Q: What does MACE-MPA-0 (machine-learned potential) give for NiCoGeSi (Pmc2_1, no. 26) (-1.5% uniaxial strain along [100])?
A: The energy relative to the unstrained cell is 0.615 meV/atom and the uniaxial stress, positive in tension is -1.038 GPa.

Task: estimate the rigid-ion Morse (force field) result for TiSiO4 (C2) (+1.5% biaxial strain in the (100) plane).
Answer: energy relative to the unstrained cell 0.677 meV/atom and mean in-plane stress, positive in tension 0.422 GPa

Q: What does PBE give for rock salt InN (Fm-3m, no. 225) (+0.8% uniaxial strain along [001])?
A: The energy relative to the unstrained cell is 0.419 meV/atom and the uniaxial stress, positive in tension is 1.380 GPa.

Q: What does PBE+D3 give for β-Si3N4 (P6_3/m, no. 176) (+1.5% biaxial strain in the (0001) plane, other dimensions held)?
A: The energy relative to the unstrained cell is 8.448 meV/atom and the mean in-plane stress, positive in tension is 8.321 GPa.